When the reaction Ru(dmpd)2 → C14H21Ru* + H* (by C-H scission; Ru(dmpd)2 = bis(2,4-dimethylpentadienyl)ruthenium) at a full inhibitor layer of butanethiol (bound by BuSH → C4H9S* + ½ H2; 5.7 per nm²) on bare Ru(0001) (1.57 nm² cell) is calculated with optB88-vdW//r2SCAN+rVV10 (remark: not checked against measurements; a surface atom is drawn up, over an unknown barrier; from a constrained structure, not a true saddle), the E_TS relative to the separated reactants is 5.48 eV, the E_a from the adsorbed state is 6.21 eV and the ΔE_TS, inhibited minus uninhibited surface, each at its best site is 8.09 eV.
We ran optB88-vdW//r2SCAN+rVV10 on the reaction O-H* + MoCl5 → O-MoCl4* + HCl at a full inhibitor layer of butyltrihydroxysilane (bound by Si(nBu)(OH)3 + H* → SiC4H11O2* + H2O; 2.8 per nm²), less one molecule per cell, on a-SiO2 with an OH site density of 4.1 sites/nm² (in-plane cell area 1.45 nm²) (remark: not checked against measurements; one patch of a glass that a learned potential made; the slab has a lower form) and found that its E_TS relative to the separated reactants is -0.27 eV, its E_a from the adsorbed state is 1.27 eV, its ΔE_TS, inhibited minus uninhibited surface, each at its best site is 0.35 eV, its reaction energy before product desorption, relative to the separated reactants is -0.53 eV and its reaction energy to the fully separated products, referenced to the separated reactants is -0.03 eV.
We ran r2SCAN+rVV10 on the reaction [C5H9O2]* + MoO2Cl2 → Cl* + [C5H9O2]MoO2Cl at a full inhibitor layer of pivalic acid (bound by tBuCOOH + NH2* → C5H9O2* + NH3; 3.4 per nm²) on amorphous Si3N4 with 4.3 NH2 and 4.3 NH per nm² (1.16 nm² cell) (remark: not checked against measurements; a higher saddle may lie on the way; an unconfirmed saddle; its edge-sharing tetrahedra may be unusually reactive; one patch of a glass that a learned potential made; the slab has a lower form) and found that its E_TS relative to the separated reactants is 1.90 eV and its E_a from the adsorbed state is 2.24 eV.